Computed values

α-cristobalite SiO₂(101) slab terminated by 4.9 single Si–OH groups per nm² of surface, etch step (*O)3SiF + Cl2(g) → (*O)2SiClF + *OCl (Cl2 breaking the Si-O back bond), 1.63 nm² cell
functional: HSE06-D3(BJ)//r2SCAN+rVV10 with a ωB97M-V cluster correction
remark: not checked against measurements
adsorption energy E_ads before reaction (negative = exothermic): -0.35 eV
energy of the product state with respect to the non-interacting reactants: 1.93 eV